DFT results

- Ba8InGe2 [#12]: r2SCAN 44 component of the elastic stiffness tensor in Voigt notation 11.2 GPa, 55 component of the elastic stiffness tensor in Voigt notation 7.3 GPa, 66 component of the elastic stiffness tensor in Voigt notation 13.4 GPa, 15 component of the elastic stiffness tensor in Voigt notation -2.1 GPa, 25 component of the elastic stiffness tensor in Voigt notation -3.1 GPa, 35 component of the elastic stiffness tensor in Voigt notation -0.1 GPa
- BaLaPt2 [#123]: r2SCAN 11 component of the elastic stiffness tensor in Voigt notation 110 GPa, 12 component of the elastic stiffness tensor in Voigt notation 44.7 GPa, 13 component of the elastic stiffness tensor in Voigt notation 40.0 GPa, 33 component of the elastic stiffness tensor in Voigt notation 117 GPa, 44 component of the elastic stiffness tensor in Voigt notation 13.4 GPa, 66 component of the elastic stiffness tensor in Voigt notation 17.1 GPa
- K4P2O6·4H2O [#9]: r2SCAN 44 component of the elastic stiffness tensor in Voigt notation 21.3 GPa, 55 component of the elastic stiffness tensor in Voigt notation 10.5 GPa, 66 component of the elastic stiffness tensor in Voigt notation 14.2 GPa, 15 component of the elastic stiffness tensor in Voigt notation 5.5 GPa, 25 component of the elastic stiffness tensor in Voigt notation 2.2 GPa, 35 component of the elastic stiffness tensor in Voigt notation -1.5 GPa
- Zr6FeAl2 [#189]: r2SCAN 11 component of the elastic stiffness tensor in Voigt notation 179 GPa, 12 component of the elastic stiffness tensor in Voigt notation 73.2 GPa, 13 component of the elastic stiffness tensor in Voigt notation 63.6 GPa, 33 component of the elastic stiffness tensor in Voigt notation 160 GPa, 44 component of the elastic stiffness tensor in Voigt notation 50.3 GPa